Calculated properties

[r²SCAN] Sc3Zr2Co2 (space group C2/m): minimum Zr–Co interatomic distance = 2.53 Å, minimum Sc–Co interatomic distance = 2.63 Å
[r²SCAN] Sc2Pt2Al3Ge (space group Cm, monoclinic): minimum Pt–Al interatomic distance = 2.49 Å, minimum Pt–Ge interatomic distance = 2.57 Å, minimum Sc–Pt interatomic distance = 2.74 Å
[r²SCAN] NaCu3O2 (space group Ibam, orthorhombic): minimum Cu–O interatomic distance = 1.85 Å, minimum Na–O interatomic distance = 2.28 Å
[r²SCAN] Na3Rh3PuS8 (space group R-3m, rhombohedral): minimum Rh–S interatomic distance = 2.39 Å, minimum Pu–S interatomic distance = 2.66 Å, minimum Na–S interatomic distance = 2.87 Å
[r2SCAN+rVV10] C17H12O4 (space group P-1, triclinic): minimum H–O interatomic distance = 1.00 Å, minimum C–H interatomic distance = 1.08 Å, minimum C–O interatomic distance = 1.22 Å, C–C nearest-neighbor distance = 1.37 Å
[r²SCAN] MgCoIrSn (space group F-43m): minimum Co–Sn interatomic distance = 2.71 Å, minimum Mg–Co interatomic distance = 2.71 Å, minimum Mg–Ir interatomic distance = 2.71 Å
[r2SCAN+rVV10] Tl2TbHoS4 (space group P2/m): minimum Ho–S interatomic distance = 2.73 Å, minimum Tb–S interatomic distance = 2.75 Å, minimum Tl–S interatomic distance = 3.20 Å
[r²SCAN] Ta2V4Ge3N3 (space group C2/c, monoclinic): minimum V–N interatomic distance = 2.05 Å, minimum Ta–N interatomic distance = 2.14 Å, minimum V–Ge interatomic distance = 2.63 Å
[r²SCAN] chkalovite (Na2BeSi2O6): minimum Si–O interatomic distance = 1.59 Å, minimum Be–O interatomic distance = 1.62 Å, minimum Na–O interatomic distance = 2.25 Å
[r2SCAN+rVV10] silver nitrite (space group C2, monoclinic): minimum N–O interatomic distance = 1.25 Å, minimum Ag–N interatomic distance = 2.24 Å
[r2SCAN+rVV10] uranyl tellurite (space group Pbcm, orthorhombic): minimum U–O interatomic distance = 1.80 Å, minimum Te–O interatomic distance = 1.88 Å
[r2SCAN+rVV10] C18H22N2O6 (space group C2, monoclinic): minimum C–H interatomic distance = 1.08 Å, minimum C–O interatomic distance = 1.21 Å, minimum C–N interatomic distance = 1.34 Å
[r²SCAN] Sr2AuGe3 (space group Fmmm, orthorhombic): Ge–Ge nearest-neighbor distance = 2.47 Å, minimum Au–Ge interatomic distance = 2.51 Å, minimum Sr–Ge interatomic distance = 3.38 Å, minimum Sr–Au interatomic distance = 3.41 Å
[r2SCAN+rVV10] Tl3CaIn3I8 (space group R-3m, rhombohedral): minimum Ca–I interatomic distance = 3.16 Å, minimum In–I interatomic distance = 3.43 Å, minimum Tl–I interatomic distance = 3.46 Å
[r2SCAN+rVV10] K2MgSn2S6 (space group C2/m, monoclinic): minimum Sn–S interatomic distance = 2.56 Å, minimum Mg–S interatomic distance = 2.62 Å, minimum K–S interatomic distance = 3.15 Å
[r²SCAN] ScCoPdGa (space group F-43m): minimum Co–Ga interatomic distance = 2.68 Å, minimum Sc–Co interatomic distance = 2.68 Å, minimum Sc–Pd interatomic distance = 2.68 Å
[r²SCAN] Ag2UO2(SeO3)2 (space group P21/c, monoclinic): minimum Se–O interatomic distance = 1.69 Å, minimum U–O interatomic distance = 1.79 Å, minimum Ag–O interatomic distance = 2.26 Å
[r2SCAN+U+rVV10] Cs2VBr2Cl4 (space group I4/mmm, tetragonal): minimum V–Cl interatomic distance = 2.31 Å, minimum V–Br interatomic distance = 2.51 Å, minimum Cs–Cl interatomic distance = 3.63 Å
[r2SCAN+rVV10] LiNpSbS4 (space group Imma, orthorhombic): minimum Li–S interatomic distance = 2.54 Å, minimum Np–S interatomic distance = 2.67 Å, minimum Sb–S interatomic distance = 2.73 Å
[r2SCAN+U] K2SrV3F12 (space group C2/m): minimum V–F interatomic distance = 1.91 Å, minimum Sr–F interatomic distance = 2.38 Å, minimum K–F interatomic distance = 2.66 Å
[r²SCAN] Ca3Rh6Sn5 (space group Pmmn): minimum Rh–Sn interatomic distance = 2.59 Å, minimum Ca–Rh interatomic distance = 3.12 Å
[r²SCAN] La2Rh3 (space group Cmce, orthorhombic): Rh–Rh nearest-neighbor distance = 2.63 Å, minimum La–Rh interatomic distance = 2.93 Å
[r2SCAN+U] CoThF6 (space group R-3, rhombohedral): minimum Co–F interatomic distance = 2.03 Å, minimum Th–F interatomic distance = 2.24 Å
[r2SCAN+rVV10] Rb3U2NpS6 (space group C2/m, monoclinic): minimum U–S interatomic distance = 2.83 Å, minimum Np–S interatomic distance = 2.84 Å, minimum Rb–S interatomic distance = 3.32 Å